InGaZnO$_{4}$ in a low-density amorphous state at 5.24 g/cm³, In atom (bonded to 5 O; 3.14 Å from the defect) at interstitial H (charge +1; as a hydroxyl; nearest metals In at 2.6 Å, In at 2.6 Å, In at 2.9 Å, Ga at 3.1 Å and In at 3.1 Å) by r2SCAN (remark: such values missed their lab check, which had only other elements; a learned potential made the glass) => ¹¹⁵In quadrupole coupling C_Q (eQV_zz/h) 222 MHz, EFG asymmetry parameter η 0.88